Simulation summary

SevenNet-0 (machine-learned potential) gives Lu2OS2 (P21/c) (remark: without LO-TO splitting) a maximum zone-center phonon frequency (no LO-TO splitting) of 510 cm⁻¹. PET-OMat-S (machine-learned potential) predicts that orthorhombic Cu4AuRu (#47) (remark: without LO-TO splitting) has a maximum zone-center phonon frequency (no LO-TO splitting) of 230 cm⁻¹. GGA-PBEsol gives Zn2GaGe (Pmma) (remark: without LO-TO splitting) a maximum zone-center phonon frequency (no LO-TO splitting) of 172 cm⁻¹. SevenNet-0 (machine-learned potential) predicts that monoclinic Hg2MgTe3 (#9) (remark: without LO-TO splitting) has a maximum zone-center phonon frequency (no LO-TO splitting) of 236 cm⁻¹. PET-MAD-S 1.6 (machine-learned potential) gives orthorhombic CuCd7 (#65) (remark: without LO-TO splitting) a maximum zone-center phonon frequency (no LO-TO splitting) of 163 cm⁻¹. GGA-PBEsol gives tetragonal ZnRh6Ir (#123) (remark: without LO-TO splitting) a maximum zone-center phonon frequency (no LO-TO splitting) of 241 cm⁻¹. LDA predicts that orthorhombic PtK2I3Br (#38) (remark: without LO-TO splitting) has a maximum zone-center phonon frequency (no LO-TO splitting) of 220 cm⁻¹. MACE-MPA-0 (machine-learned potential) gives monoclinic RhTa5 (#12) (remark: without LO-TO splitting) a maximum zone-center phonon frequency (no LO-TO splitting) of 159 cm⁻¹. MACE-MPA-0 (machine-learned potential) predicts that rhombohedral Co3NiNb2 (#166) (remark: without LO-TO splitting) has a maximum zone-center phonon frequency (no LO-TO splitting) of 339 cm⁻¹. GGA-PBEsol gives tetragonal Al3CoRu2 (#123) (remark: without LO-TO splitting) a maximum zone-center phonon frequency (no LO-TO splitting) of 386 cm⁻¹. PET-MAD-S 1.6 (machine-learned potential) gives hexagonal PbTi4C2Se (#187) (remark: without LO-TO splitting) a maximum zone-center phonon frequency (no LO-TO splitting) of 560 cm⁻¹. PET-OMAD-S (machine-learned potential) predicts that Ca2Ir2In (Immm) (remark: without LO-TO splitting) has a maximum zone-center phonon frequency (no LO-TO splitting) of 213 cm⁻¹. rVV10 predicts that orthorhombic C18Br6 (#43) (remark: without LO-TO splitting) has a maximum zone-center phonon frequency (no LO-TO splitting) of 2145 cm⁻¹. LDA predicts that HI3 (P21/m) (remark: without LO-TO splitting) has a maximum zone-center phonon frequency (no LO-TO splitting) of 1949 cm⁻¹. MACE-MPA-0 (machine-learned potential) gives tetragonal ZnPt3Sc4 (#123) (remark: without LO-TO splitting) a maximum zone-center phonon frequency (no LO-TO splitting) of 237 cm⁻¹. MACE-MPA-0 (machine-learned potential) gives tetragonal Tl6PtSr (#123) (remark: doubtful: it relaxed to a cell whose proportions differ from the given one's by over 8%; without LO-TO splitting) a maximum zone-center phonon frequency (no LO-TO splitting) of 91 cm⁻¹. PET-MAD-S 1.6 (machine-learned potential) gives tetragonal Mg2CdZr (#123) (remark: without LO-TO splitting) a maximum zone-center phonon frequency (no LO-TO splitting) of 268 cm⁻¹. SevenNet-l3i5+D3(BJ) (machine-learned potential) predicts that trigonal Ga2Mg2S2Se3 (#164) (remark: without LO-TO splitting) has a maximum zone-center phonon frequency (no LO-TO splitting) of 417 cm⁻¹. MACE-MPA-0+D3(BJ) (machine-learned potential) predicts that monoclinic Ti2ZrBaO7 (#5) (remark: without LO-TO splitting) has a maximum zone-center phonon frequency (no LO-TO splitting) of 831 cm⁻¹. EAM (force field) predicts that Ti4FeCu3 (P4/mmm) (remark: without LO-TO splitting) has a maximum zone-center phonon frequency (no LO-TO splitting) of 259 cm⁻¹. GGA-PBEsol predicts that cubic AgPd2Mg (#225) (remark: without LO-TO splitting) has a maximum zone-center phonon frequency (no LO-TO splitting) of 253 cm⁻¹. PET-OMat-S (machine-learned potential) predicts that tetragonal Ga4Fe5Si (#123) (remark: without LO-TO splitting) has a maximum zone-center phonon frequency (no LO-TO splitting) of 341 cm⁻¹. PET-OMat-S (machine-learned potential) predicts that tetragonal ZrTiCN (#99) (remark: without LO-TO splitting) has a maximum zone-center phonon frequency (no LO-TO splitting) of 679 cm⁻¹. SevenNet-0 (machine-learned potential) gives orthorhombic Cu3Pd3PtFe (#25) (remark: without LO-TO splitting) a maximum zone-center phonon frequency (no LO-TO splitting) of 209 cm⁻¹.